{"compound": "bare Mo(110) surface", "system": "surface Mo atom (bonded to 10 Mo, and to F and W of the adsorbate; level with the adsorbate-free surface's top heavy atom; one of 2 alike) beside the adsorbed product of the step WF6 → WF5* + F*, at a coverage of 0.89/nm²", "method": "r²SCAN on r²SCAN+rVV10 geometries", "remark": "the product may have lower forms", "ground-state q_Bader(Mo) [e]": 0.19, "Q_Bader of Mo (final state, incl. core-hole charge) [e]": -0.27}
{"compound": "cleavage of hydrogen from surface-bound CH3, with CH2 and H both staying adsorbed, on NbSi2(10-12) terminated by silicon", "method": "harmonic transition-state theory on r²SCAN+rVV10//rev-vdW-DF2", "remark": "the same calculation in rev-vdW-DF2 missed its lab check on barriers; the barrier may be too low, as DFT didn't follow the whole path", "log10 of the forward rate coefficient in s⁻¹ at 200 °C": 4.1, "log10 of the forward rate coefficient in s⁻¹ at 300 °C": 5.6, "log10 of the forward rate coefficient in s⁻¹ at 400 °C": 6.7, "log10 of the reverse reaction rate per site in s⁻¹ at unit coverages and 300 °C": 5.6}
{"compound": "Si4O5N2 in the amorphous state", "system": "one triplet O2 molecule, site: one cell's bottleneck, ring: 8 Si, 3 N, 5 O, center to nearest atom of undisturbed glass: 1.96 Å, shortest contact: O–O 2.42 Å", "method": "rev-vdW-DF2 on r²SCAN+rVV10 geometries", "remark": "not checked against measurements; a learned potential made the glass; the search can miss sites where the gas takes an electron or reacts", "overall permeation barrier along the optimal minimum-energy path (MEP) through the glass, referenced to the isolated gas species [eV]": 0.88, "diffusion barrier (highest point on the lowest-barrier path through the glass, relative to the lowest-energy site) [eV]": 1.00}
{"compound": "complexation equilibrium [Cu(H2O)4]⁺ + C2H4NO2⁻ ⇄ [Cu(C2H4NO2)(H2O)] + 3 H2O in water", "system": "ligand, in any protonation state: glycinate", "method": "DLPNO-CCSD(T)/CBS//B3LYP-D4 plus ωB97M-V/SMD solvation with no outer waters", "remark": "the same calculation in ωB97M-V/SMD missed its lab check; the method's mean absolute error on like measurements is 9.5 log units", "log10 K_assoc at T = 25 °C": 14.8}
{"compound": "m-HfO2", "system": "La_Hf, spin state with total moment 2 μB for defect charge +1 and 1 μB for defect charge 0", "method": "HSE06", "remark": "the same atoms are lower as another defect; from an extrapolated curve; such barriers missed their lab check, and real ones can be far lower", "electron capture barrier E_b (classical, CCD, initial charge state q = +1) [eV]": 2.48}
{"compound": "pristine Ru(0001)", "system": "reaction BuCCH → C6H9* + H* (by C-H scission; BuCCH = 1-hexyne), surface cell area 1.01 nm²", "method": "r²SCAN+rVV10", "remark": "this method missed its lab check on barriers", "transition-state energy relative to the adsorbed state [eV]": 0.62, "E_TS − E(separated reactants) [eV]": -3.09}
{"compound": "gaseous LaCl3(OMe2)", "system": "name: trichloro(dimethyl ether)lanthanum", "method": "ωB97M-V//ωB97X-D3(BJ)", "La 5d character of the excess-electron orbital in the relaxed anion [%]": 45, "La 6s character of the excess-electron orbital in the relaxed anion [%]": 35, "share of the attached electron's orbital in the relaxed anion not accounted for by the isolated atoms' occupied shells [%]": 16, "excess-electron orbital RMS radius (optimised anion) [Å]": 2.5}
{"compound": "Si(111):H (1 H per top Si)", "system": "etch step (*Si)GeH2(OH) → *Si(OH) + GeH2(g) (GeH2 leaving), cell area 1.15 nm²", "method": "HSE06-D3(BJ)//r²SCAN+rVV10 with a ωB97M-V cluster correction", "remark": "r2SCAN+rVV10 missed its lab check on desorption", "energy change on reaction to the separated products [eV]": 1.48}